- amorphous 5:1:6 indium-gallium-zinc oxide, Zn atom (bonded to 4 O; 2.91 Å from the defect) at interstitial H (charge +1; as a hydroxyl; nearest metals In at 2.6 Å, In at 2.7 Å, In at 2.7 Å, Zn at 2.9 Å and Ga at 2.9 Å): LAK on r2SCAN geometries (remark: such values missed their lab check; a learned potential made the glass; includes a lasting rearrangement of the glass) nuclear quadrupole coupling constant C_Q of ⁶⁷Zn 16.4 MHz
- O + In(CH3)3 → OH + In(CH2)(CH3)2 (abstraction, gas phase): ωB97M-V//ωB97X-D3(BJ) enthalpy of reaction at 298 K -10.9 kJ/mol, Gibbs free energy change for the reaction at 100 °C and 1 bar -21.8 kJ/mol, Gibbs free energy change for the reaction at 200 °C and 1 bar -25.4 kJ/mol, Gibbs free energy change for the reaction at 300 °C and 1 bar -29.1 kJ/mol, Gibbs free energy change for the reaction at 400 °C and 1 bar -32.9 kJ/mol
- amorphous 4:1:1 indium-gallium-zinc oxide, O atom (bonded to 4 In; 3.28 Å from the defect) at an O vacancy holding one H (charge +1; as H on metal; the missing O was bonded to 4 In; nearest metals In at 2.1 Å, In at 2.3 Å, In at 2.5 Å, In at 2.6 Å and Ga at 3.3 Å): r2SCAN (remark: such values missed their lab check; a learned potential made the glass) C_Q(¹⁷O) 3.00 MHz, η (EFG) 0.66
- intermediate in the gas-phase exchange of ligands between NbBr5 and BCl3 to give NbBr4Cl and BBrCl2, spin multiplicity 1, containing both the breaking and the forming bonds: ωB97M-V//ωB97X-D3(BJ) (remark: not checked against measurements) relative enthalpy at 298 K (vs. separated reactants) 4.5 kJ/mol
- gallium nitride, Zn–As defect pair (Zn_Ga–As_N), most stable configuration of each charge state: HSE06 (remark: the spin is unsure; it may have changed its form; not checked against measurements) ε(+1/0) − E_VBM at +2% biaxial (001) strain 0.370 eV
- the aqueous cleavage of the Ga-As bond of Ga(OH)2(H2O)-AsH2 (a cluster model of GaAs) by HF, no further explicit waters, etchant at 1 mol/L, a path on which the metal first binds the new group: PBE0-D3(BJ)/SMD//B3LYP-D4 (remark: this method missed its lab check; in ωB97M-V/SMD it lies below a neighboring minimum, so is no barrier from that side; the vibrations don't confirm a saddle; includes the metal's uptake of water; the metal may hold too few waters) G_rel of the 3rd TS (Ga-As bond-breaking step, T = 25 °C, zero at isolated reactants) -6.7 kJ/mol
- 4H-SiC (P63mc), Cl on C's site next to Si on C's site, 4H polytype, charge +2, spin 1/2, on the hexagonal site of C and the quasi-cubic site of C, about Cs symmetry, nucleus: C with 4 Si at 1.87 to 1.89 Å, 4.38 Å from the atom with the most spin: r2SCAN on HSE06 geometries net unpaired spin inside the atomic Voronoi polyhedron 0.017 electrons
- one As solute atom at a substitutional site 5.2 Å under the FM Ni(100) surface: BEEF-vdW on rescaled rev-vdW-DF2 geometries (remark: the same calculation in rev-vdW-DF2 missed its lab check on pure metals) reaction energy for substituting As for Ni, consuming AsH3(g) and releasing 3/2 H2(g) and ferromagnetic Ni(s) -1.17 eV
- hydrogenated amorphous carbon (a-C:H) with 36% H (modelled as C96H54), reaction C=C + HCl → C(Cl)-CH of one molecule with one C=C bond, at one 1.34 Å bond picked for a low transition state, with the attacked C bonded to 3 C, and the double bond's other C to 1 H and 2 C at angles of 119° and 126° to the bond, at the transition state: r2SCAN+rVV10 (remark: the glass is a bond-switching model) QTAIM charge of the attacked C center 0.00 e, AIM charge on the double bond's other C -0.09 e, partial charge (Bader) on the molecule's Cl -0.69 e, Bader charge of the transferred hydrogen 0.20 e
- amorphous 1:4:1 indium-gallium-zinc oxide, Ga atom (bonded to 4 O; 3.51 Å from the defect) at an O vacancy (charge 0; the missing O was bonded to 3 Ga; nearest metals Ga at 1.5 Å, Ga at 1.7 Å, Ga at 2.5 Å, Ga at 3.3 Å and Ga at 3.5 Å): LAK on r2SCAN geometries (remark: such values missed their lab check; a learned potential made the glass) C_Q (e²qQ/h) of ⁷¹Ga 21.6 MHz
- cobalt monosilicide (P213), unsupported (100) film with a thickness of 1.1 nm, made, thickness 20 atomic layers, each face terminated by Co and Si and cut 0.87 Å above the subsurface Co/Si layer, ordered N adatoms on the top face only, areal density 5.2 nm⁻²: r2SCAN (remark: this method missed its lab check on elements' work functions; magnetic here, unlike the bulk, perhaps spuriously; the adsorbed layer is unstable against desorbing as molecules) WF (avg. of top and bottom faces) 5.14 eV
- H-covered 2×2 AlN(0001) with adsorbed N adatoms, reaction CH3(g) + H* → CH4(g) (abstraction by a radical) at a surface N adatom, slab model with a 1.00 nm² lateral cell: rev-vdW-DF2//r2SCAN+rVV10 (remark: not checked against measurements; an electron probably moves on adsorption; the surface has already gained unpaired spins) adsorption energy of the reactant before it reacts (negative values mean binding) -0.65 eV